Computed values

A substitutional strontium impurity at the indium site (3-fold site) in rhombohedral In3Se4 (R-3m, #166) (1 of 12 replaced) was studied in PBEsol+D3(BJ) (remark: doubtful: it includes the strain energy of another functional's geometry), where its substitution energy equals -2.06 eV.
A substitutional tin impurity at the antimony site (site 1 of 3) in triclinic Ga7As4Sb3 (P1, #1) (1 of 6 replaced) was studied in DFT-r2SCAN (remark: doubtful), where its substitution energy equals 0.83 eV.
A substitutional sulfur impurity at the nitrogen site in trigonal Zr2TiMo3N6 (P312, #149) (1 of 18 replaced) was studied in r2SCAN+D3(BJ)-ATM (remark: doubtful: the cells may differ in a second way, such as a distortion that only some of them made, so their differences needn't come from the stated change), where its substitution energy equals 1.14 eV.
Within DFT-HSE06, Cd substituting for In (12-fold site) in HfCoIn5 (P4/mmm) (1 in 20) is found to have a substitution energy of -0.30 eV.
A substitutional manganese impurity at the chromium site in α-TiCr2 (1 of 16 replaced) was studied in AM05, where its substitution energy equals -0.45 eV.
Within DFT (LDA), a substitutional cadmium impurity at the aluminum site (next to 1 As and 3 P) in orthorhombic Al6P5As (C222, #21) (1 of 24 replaced) (remark: doubtful: it includes the strain energy of another functional's geometry) is found to have a substitution energy of 2.13 eV.
Within PET-OMat-S (machine-learned potential), a substitutional iron impurity at the platinum site (5-fold site) in triclinic Sr3Pt4Ga7 (P-1, #2) (1 of 8 replaced) is found to have a substitution energy of 2.41 eV.
A substitutional manganese impurity at the tungsten site (next to 6 Mo and 2 W) in monoclinic W5Mo7 (C2/m, #12) (1 of 15 replaced) was studied in DFT-HSE06 (remark: doubtful: it includes the strain energy of another functional's geometry), where its substitution energy equals 0.95 eV.
A substitutional chlorine impurity at the sulfur site (next to 3 Ta) in trigonal TaSn2S2Se4 (P3m1, #156) (1 of 8 replaced) was studied in rVV10, where its substitution energy equals -0.76 eV.
In substituting for Al (site 1 of 3) in Ca2MgAu3Al4 (C222) (1 in 12) was studied in vdW-DF-cx (remark: doubtful: it includes the strain energy of another functional's geometry), where its substitution energy equals 0.54 eV.
Within DFT-HSE06, a substitutional nitrogen impurity at the carbon site in cubic Hf2Ru6C (Fm-3m, #225) (1 of 4 replaced) is found to have a substitution energy of 0.09 eV.
Within DFT-r2SCAN, a substitutional silicon impurity at the germanium site (next to 1 Ge and 4 Rh) in orthorhombic Y2IrRh3Ge4 (C222, #21) (1 of 12 replaced) is found to have a substitution energy of -0.62 eV.
Within optB88-vdW, a substitutional gold impurity at the mercury site (site 1 of 2) in triclinic CdHgSe2 (P1, #1) (1 of 8 replaced) (remark: doubtful: it includes the strain energy of another functional's geometry) is found to have a substitution energy of 1.06 eV.
Within r2SCAN-L, Ta substituting for V (site 1 of 2) in HfV2MoO6 (R3) (1 in 8) (remark: doubtful) is found to have a substitution energy of -2.94 eV.
Within DFT-PBEsol, a substitutional palladium impurity at the titanium site (5-fold site) in titanium(IV) oxide(B) (1 of 12 replaced) is found to have a substitution energy of 8.94 eV.
Within mBEEF, Co substituting for Ir in IrSn2 (Fm-3m) (1 in 8) (remark: doubtful: it includes the strain energy of another functional's geometry) is found to have a substitution energy of 0.88 eV.
Within r2SCAN+rVV10, a substitutional iron impurity at the platinum site (site 1 of 2) in trigonal VPt3S8 (P-3m1, #164) (1 of 9 replaced) (remark: doubtful: the run may have ended in a false, metastable or unconverged electronic or spin state) is found to have a substitution energy of 0.58 eV.
A substitutional molybdenum impurity at the vanadium site (site 1 of 2) in triclinic VSb2Se4 (P-1, #2) (1 of 4 replaced) was studied in rVV10, where its substitution energy equals 1.61 eV.
C substituting for P in Y6SbP2Se3 (P-1) (1 in 6) was studied in DFT-HSE06 (remark: doubtful: it includes the strain energy of another functional's geometry), where its substitution energy equals 2.75 eV.
Within DFT-PBEsol, Cu substituting for Cd in CdO (Fm-3m) (1 in 16) is found to have a substitution energy of 1.77 eV.
A substitutional tin impurity at the indium site in trigonal Y3IrPdAgIn3 (P3, #143) (1 of 9 replaced) was studied in DFT-PBEsol, where its substitution energy equals -0.35 eV.
A substitutional chromium impurity at the manganese site in tetragonal Sc2TiMnSi2 (P-4m2, #115) (1 of 4 replaced) was studied in DFT-PBEsol, where its substitution energy equals 0.39 eV.
La substituting for Ba in Ba2ZnReO6 (Fm-3m) (1 in 8) was studied in r2SCAN+rVV10 (remark: doubtful), where its substitution energy equals -1.00 eV.
Within DFT-PBEsol, a substitutional iodine impurity at the tellurium site (next to 1 Bi and 5 Sn) in tetragonal Sn4BiTe5 (I4/m, #87) (1 of 15 replaced) is found to have a substitution energy of 0.15 eV.
A substitutional aluminum impurity at the tungsten site (next to 6 Se) in orthorhombic NbW3S2Se6 (Imm2, #44) (1 of 6 replaced) was studied in SG4 (remark: doubtful: it includes the strain energy of another functional's geometry), where its substitution energy equals 2.78 eV.
A substitutional antimony impurity at the selenium site (site 1 of 8) in a sheet of Hf3Ti2Se8Te2 (1 of 16 replaced) was studied in DFT-r2SCAN, where its substitution energy equals 2.19 eV.
A substitutional silicon impurity at the ruthenium site in triclinic Ba2LaRuO6 (P-1, #2) (1 of 4 replaced) was studied in DFT-PBEsol (remark: not the ground state), where its substitution energy equals -4.08 eV.
Sn substituting for As (site 2 of 4) in Ga8P3As4Sb (Pm) (1 in 8) was studied in r2SCAN+SOC (remark: doubtful: it includes the strain energy of another functional's geometry), where its substitution energy equals 1.79 eV.
A substitutional selenium impurity at the oxygen site (next to 1 Te) in γ-tellurium(IV) oxide (P212121, #19) (1 of 16 replaced) was studied in DFT-HSE06, where its substitution energy equals 2.26 eV.
Within WC, I substituting for Se (next to 4 Hg) in Hg2ZnSe3 (P3m1) (1 in 12) (remark: doubtful: it includes the strain energy of another functional's geometry) is found to have a substitution energy of 0.30 eV.
A substitutional manganese impurity at the vanadium site (site 1 of 3) in tetragonal V6MoRu (P4/mmm, #123) (1 of 24 replaced) was studied in DFT-r2SCAN, where its substitution energy equals -0.17 eV.
Within DFT-PBEsol, a substitutional silver impurity at the palladium site in trigonal potassium hexafluoropalladate(IV) (K2PdF6) (P-3m1, #164) (1 of 6 replaced) is found to have a substitution energy of 2.82 eV.